At the optB88-vdW level, AuCuInGaTe2Se2 (P1) shows a ΔH_mix relative to AuCuInGaTe4 (I-4) and AuCuInGaSe4 (I-4) of 7.825 meV/atom.